Within HSE06 hybrid DFT, the (B_{C} + F_{C}) complex in 4H-CSi (4H polytype, charge +1, spin 1/2, on the quasi-cubic site of C and the quasi-cubic site of C, about C1 symmetry, nucleus: Si with 3 C at 1.89 to 1.90 Å and 1 B at 1.96 Å, 6.32 Å from the atom with the most spin) (remark: this charge is never the stable one; the isotropic part lacks core polarization) is found to have a smallest-magnitude principal value of the ²⁹Si hyperfine tensor of -23.8 MHz, an intermediate-magnitude principal value of the ²⁹Si hyperfine tensor of -24.4 MHz and a ²⁹Si HF tensor principal value A_ii (largest in magnitude) of -29.2 MHz.
The Au_{i} defect in beta-N4Si3 (charge -2, spin 1/2, about Cs symmetry, nucleus: Si with 4 N at 1.78 to 1.89 Å and 1 Si at 2.47 Å, with the most spin, mean of 2 alike) was studied in HSE06 hybrid DFT (remark: this charge is never the stable one; the isotropic part lacks core polarization), where its smallest-magnitude principal value of the ²⁹Si hyperfine tensor equals -183 MHz, its intermediate-magnitude principal value of the ²⁹Si hyperfine tensor equals -185 MHz and its ²⁹Si HF tensor principal value A_ii (largest in magnitude) equals -255 MHz.
Interstitial vanadium (V, which isn't a vacancy) in diamond cubic Si (space group Fd-3m) (charge +1, spin 2, about D2d symmetry, nucleus: Si with 4 Si at 2.35 to 2.36 Å, 6.1 Å from the atom with the most spin, mean of 8 alike) was studied in HSE06 hybrid DFT (remark: the ground state is unsure; the isotropic part lacks core polarization), where its smallest-magnitude principal value of the ²⁹Si hyperfine tensor equals -1.22 MHz, its intermediate-magnitude principal value of the ²⁹Si hyperfine tensor equals -1.33 MHz and its ²⁹Si HF tensor principal value A_ii (largest in magnitude) equals -1.83 MHz.
Within HSE06 hybrid DFT, the (Al_{Si} + Ge_{Si}) complex in alpha-quartz O2Si (charge 0, spin 1/2, about C1 symmetry, nucleus: Si with 4 O at 1.60 to 1.62 Å, 3.89 Å from the atom with the most spin) (remark: HSE06, which gave the structure, may spread the hole too far; the isotropic part lacks core polarization) is found to have a smallest-magnitude principal value of the ²⁹Si hyperfine tensor of 5.96 MHz, an intermediate-magnitude principal value of the ²⁹Si hyperfine tensor of 7.86 MHz and a ²⁹Si HF tensor principal value A_ii (largest in magnitude) of 8.12 MHz.
Within HSE06 hybrid DFT, the B_{Si} defect in sinoite (N2OSi2) (charge 0, spin 1/2, about C1 symmetry, nucleus: Si with 1 O at 1.61 Å and 3 N at 1.69 to 1.81 Å, 1.81 Å from the atom with the most spin, mean of 2 alike) (remark: the isotropic part lacks core polarization) is found to have a smallest-magnitude principal value of the ²⁹Si hyperfine tensor of 26.5 MHz, an intermediate-magnitude principal value of the ²⁹Si hyperfine tensor of 26.8 MHz and a ²⁹Si HF tensor principal value A_ii (largest in magnitude) of 27.5 MHz.